Crystal & Symmetry & Theory & Bulk modulus [GPa] & observed \\
\hline
Sc$_{2}$NbAlC & P4/mmm, No. 123 & MACE-MPA-0 (machine-learned potential) & 105 & - \\
Fe$_{6}$SiGe$_{2}$ & P-62m, No. 189 & PBEsol & 195 & - \\
MoAl & P6$_{3}$/mmc, No. 194 & PBEsol & 188 & - \\
Mg$_{4}$SbAs$_{7}$ & P1, No. 1 & PET-OMat-S (machine-learned potential) & 40 & - \\
SrMg2InAl & I4mm & PBEsol & 40 & - \\
TiNbPtAl$_{3}$ & Amm2, No. 38 & PET-OMat-S (machine-learned potential) & 140 & - \\
Nb$_{6}$VAl & Pm-3, No. 200 & PBEsol & 180 & - \\
MgHg$_{2}$ZnSe$_{4}$ & P-42m, No. 111 & PBEsol & 53 & - \\
CdIn$_{4}$P$_{4}$Se & R3m, No. 160 & PET-OMAD-S (machine-learned potential) & 61 & - \\
ZnIn$_{2}$SnN$_{4}$ & I-4, No. 82 & PET-OMAD-S+D3(BJ) (machine-learned potential) & 143 & - \\
CsKPH & P3m1, No. 156 & MACE-MPA-0 (machine-learned potential) & 11 & - \\
cubic K2LaRuO6 & Fm-3m, no. 225 & PBEsol & 114 & - \\
griceite (lithium fluoride) & - & PET-OMAD-S (machine-learned potential) & 85 & bulk modulus 67.1 GPa \\
Cd$_{2}$Al$_{2}$S$_{2}$Se$_{3}$ & P-3m1, No. 164 & rVV10 & 42 & - \\
W$_{2}$Ni & I4/mcm, No. 140 & MACE-MPA-0 (machine-learned potential) & 258 & - \\
Ir$_{4}$GeSi & P4/mmm, No. 123 & HSE06 & 267 & - \\
Ti$_{4}$ZnSiC$_{2}$ & P-6m2, No. 187 & PET-OMat-S (machine-learned potential) & 136 & - \\
ε-Fe2N-type divanadium carbide & - & HSE06 & 284 & - \\
HgCd$_{3}$SeTe$_{3}$ & P3m1, No. 156 & PET-OMAD-S+D3(BJ) (machine-learned potential) & 47 & - \\
Pt8Sn & I4/mmm & PET-OMat-S (machine-learned potential) & 221 & - \\
Pd$_{2}$Tl$_{3}$ & P-3m1, No. 164 & PBEsol & 83 & - \\
Mn$_{2}$Pt$_{3}$Cu & P4/mmm, No. 123 & PBEsol & 202 & - \\
LaScAs & P4/nmm, No. 129 & PBEsol & 71 & - \\
ZrSn$_{3}$Se$_{8}$ & P2/m, No. 10 & rVV10 & 35 & - \\